Simulation summary

1. Ga$_6$AlN$_7$ [C2/m, no. 12]: PBE mean atomic volume 9.5 Å³ per atom
2. anatase-type tin dioxide [I4$_1$/amd, no. 141]: PBEsol (remark: without LO-TO splitting) maximum zone-center phonon frequency (no LO-TO splitting) 723 cm^-1; vs expt.: SnO2 (rutile, P42/mnm): highest zone-centre phonon = 776 cm⁻¹ (single crystal, B2g, Raman)